Computed values

At the r2SCAN+rVV10 level, a wurtzite Al0.67Sc0.33N(0001) capacitor with short-circuited Pt(111) electrodes (8 cation planes thick, ordered alloy with zigzag chains of the rarer cation, fcc Pt strained to fit the film, abrupt single-domain model, polarized from bottom to top, with one added H atom in the layer of cation plane 5 from the bottom, one per 55 Å², neutral cell, planes counted from the interface that the polarization points away from) (remark: not checked against measurements) shows a mean Bader charge per cation in cation plane 1 of 2.23 e, a mean Bader charge per cation in cation plane 2 of 2.23 e, a mean Bader charge per cation in cation plane 3 of 2.23 e, a mean Bader charge per cation in cation plane 4 of 2.23 e, a mean Bader charge per cation in cation plane 5 of 2.23 e and a mean Bader charge per cation in cation plane 6 of 2.22 e.
According to r2SCAN+rVV10, a shorted capacitor of polar (Pca21) ZrO2 (001) between Ti-ended TiN(111) electrodes (8 cation planes thick, rock-salt TiN strained to fit the film, abrupt single-domain model, polarization counted from cubic fluorite, with 1/2 N added for each outermost cation at its top interface, polarized toward the top interface, planes counted from the interface that the polarization points away from) (remark: not checked against measurements) has a mean Bader charge per cation in cation plane 1 of 2.21 e, a mean Bader charge per cation in cation plane 2 of 2.67 e, a mean Bader charge per cation in cation plane 3 of 2.68 e, a mean Bader charge per cation in cation plane 4 of 2.68 e, a mean Bader charge per cation in cation plane 5 of 2.68 e and a mean Bader charge per cation in cation plane 6 of 2.65 e.
At the r2SCAN+rVV10 level, a shorted metal-insulator-metal capacitor with RhAl(110) electrodes and a wurtzite AlN(0001) dielectric (8 cation planes thick, CsCl-type RhAl strained to fit the film, abrupt single-domain model, polarized from bottom to top, with one N vacancy in the outermost layer at the bottom interface, one per 83 Å², neutral cell, planes counted from the interface that the polarization points away from) (remark: not checked against measurements; the electrode is strained by up to 6.4%; an electrode reconstructed) shows a mean Bader charge per cation in cation plane 1 of 2.34 e, a mean Bader charge per cation in cation plane 2 of 2.40 e, a mean Bader charge per cation in cation plane 3 of 2.40 e, a mean Bader charge per cation in cation plane 4 of 2.40 e, a mean Bader charge per cation in cation plane 5 of 2.40 e and a mean Bader charge per cation in cation plane 6 of 2.40 e.
According to r2SCAN+rVV10, a zero-bias junction of w-Al0.86Sc0.14N(0001) with Nb-terminated NbN(111) on both sides (8-cation-layer monodomain film, minority cations ordered in zigzag chains, sharp interfaces, NaCl-type NbN electrodes strained to the film lattice, layer index increasing in the direction of the polarization) (remark: not checked against measurements) has a mean Bader charge per cation in cation plane 1 of 2.29 e, a mean Bader charge per cation in cation plane 2 of 2.32 e, a mean Bader charge per cation in cation plane 3 of 2.32 e, a mean Bader charge per cation in cation plane 4 of 2.32 e, a mean Bader charge per cation in cation plane 5 of 2.32 e and a mean Bader charge per cation in cation plane 6 of 2.32 e.
According to r2SCAN+rVV10, a zero-bias junction of w-ZnO(0001) with N-terminated TiN(111) on both sides (8 cation planes thick, rock-salt TiN strained to fit the film, single domain, planes counted from the interface that the polarization points away from) (remark: not checked against measurements; an electrode reconstructed; an interface reacted) has a mean Bader charge per cation in cation plane 1 of 1.26 e, a mean Bader charge per cation in cation plane 2 of 1.26 e, a mean Bader charge per cation in cation plane 3 of 1.27 e, a mean Bader charge per cation in cation plane 4 of 1.27 e, a mean Bader charge per cation in cation plane 5 of 1.27 e and a mean Bader charge per cation in cation plane 6 of 1.27 e.
According to r2SCAN+rVV10, a slab of Pca2_1 Hf0.5Zr0.5O2(111) in contact on both sides with the (111) surface of short-circuited platinum electrodes (6 cation planes thick, ordered alloy, fcc Pt strained to fit the film, abrupt single-domain model, polarization counted from cubic fluorite, with 1/2 H added for each outermost cation at its top interface, polarized toward the top interface, planes counted from the interface that the polarization points away from) (remark: not checked against measurements; an electrode reconstructed) has a mean Bader charge per cation in cation plane 1 of 2.63 e, a mean Bader charge per cation in cation plane 2 of 2.67 e, a mean Bader charge per cation in cation plane 3 of 2.67 e, a mean Bader charge per cation in cation plane 4 of 2.67 e, a mean Bader charge per cation in cation plane 5 of 2.67 e and a mean Bader charge per cation in cation plane 6 of 2.58 e.
At the r2SCAN+rVV10 level, a zero-bias junction of w-Al0.67Sc0.33N(0001) with Ti-terminated TiN(111) on both sides (8 cation planes thick, ordered alloy with zigzag chains of the rarer cation, rock-salt TiN strained to fit the film, abrupt single-domain model, polarized from bottom to top, with one N vacancy in the layer of cation plane 6 from the bottom, one per 55 Å², neutral cell, planes counted from the interface that the polarization points away from) (remark: not checked against measurements; the electrode is strained by up to 5.6%) shows a mean Bader charge per cation in cation plane 1 of 2.14 e, a mean Bader charge per cation in cation plane 2 of 2.23 e, a mean Bader charge per cation in cation plane 3 of 2.23 e, a mean Bader charge per cation in cation plane 4 of 2.23 e, a mean Bader charge per cation in cation plane 5 of 2.10 e and a mean Bader charge per cation in cation plane 6 of 2.08 e.
According to r2SCAN+rVV10, a zero-bias junction of w-Al0.86B0.14N(0001) with N-terminated NbN(111) on both sides (t = 8 cation planes, chain-ordered alloy with zigzag chains of the less abundant cation, B1 NbN lattice-matched to the film by strain, single domain, numbering starting at the interface P points away from) (remark: not checked against measurements; an electrode reconstructed; an interface reacted) has a mean Bader charge per cation in cation plane 1 of 2.37 e, a mean Bader charge per cation in cation plane 2 of 2.37 e, a mean Bader charge per cation in cation plane 3 of 2.36 e, a mean Bader charge per cation in cation plane 4 of 2.36 e, a mean Bader charge per cation in cation plane 5 of 2.36 e and a mean Bader charge per cation in cation plane 6 of 2.37 e.